First-principles data

[DFT-r2SCAN] V3Mo3Al2 in R32: 3d orbital population per V atom (occupied states) = 3.9, mean energy of the filled vanadium 3d states measured from the Fermi level = -1.55 eV, 4d orbital population per Mo atom (occupied states) = 5.4, mean energy of the filled molybdenum 4d states measured from the Fermi level = -2.14 eV, 3p orbital population per Al atom (occupied states) = 2.4, mean energy of the filled aluminum 3p states measured from the Fermi level = -2.73 eV
[r2SCAN+U] In2NpCl6 in P42/mnm: 3p orbital population per Cl atom (occupied states) = 5.3, occupied Cl 3p band center relative to the valence band maximum = -2.88 eV
[DFT-r2SCAN] Ba3ZnNb2O9 in P-3m1: 5p orbital population per Ba atom (occupied states) = 5.9, occupied Ba 5p band center relative to the valence band maximum = -10.31 eV, 3d orbital population per Zn atom (occupied states) = 10, occupied Zn 3d band center relative to the valence band maximum = -4.11 eV, 4d orbital population per Nb atom (occupied states) = 2.6, occupied Nb 4d band center relative to the valence band maximum = -3.26 eV
[r2SCAN+rVV10] Cs2MnGaS4 in Fddd: 5p orbital population per Cs atom (occupied states) = 6.0, occupied Cs 5p band center relative to the valence band maximum = -8.18 eV, 3d orbital population per Mn atom (occupied states) = 5.3, occupied Mn 3d band center relative to the valence band maximum = -2.79 eV, 4s orbital population per Ga atom (occupied states) = 0.9, occupied Ga 4s band center relative to the valence band maximum = -8.10 eV
[r2SCAN+U] RbTl2UI6 in R3: 4p orbital population per Rb atom (occupied states) = 6.0, occupied Rb 4p band center relative to the valence band maximum = -11.26 eV, 6s orbital population per Tl atom (occupied states) = 2.0, occupied Tl 6s band center relative to the valence band maximum = -4.92 eV, 6p orbital population per Tl atom (occupied states) = 0.9, 6d orbital population per U atom (occupied states) = 1.8
[DFT-r2SCAN] La3Ag2Ga in P-3m1: 4s orbital population per Ga atom (occupied states) = 1.3, mean energy of the filled gallium 4s states measured from the Fermi level = -5.87 eV, 4p orbital population per Ga atom (occupied states) = 2.2, mean energy of the filled gallium 4p states measured from the Fermi level = -1.27 eV
[DFT-r2SCAN] Sc3Au2Zn in P-3m1: 3d orbital population per Sc atom (occupied states) = 2.0, mean energy of the filled scandium 3d states measured from the Fermi level = -2.19 eV, 5d orbital population per Au atom (occupied states) = 9.6, mean energy of the filled gold 5d states measured from the Fermi level = -5.29 eV, 3d orbital population per Zn atom (occupied states) = 9.9, mean energy of the filled zinc 3d states measured from the Fermi level = -7.40 eV
[DFT-r2SCAN] Zr4PdZn in P4/mmm: 4d orbital population per Zr atom (occupied states) = 3.1, mean energy of the filled zirconium 4d states measured from the Fermi level = -1.65 eV, 4d orbital population per Pd atom (occupied states) = 9.2, mean energy of the filled palladium 4d states measured from the Fermi level = -3.83 eV, 3d orbital population per Zn atom (occupied states) = 9.9, mean energy of the filled zinc 3d states measured from the Fermi level = -7.35 eV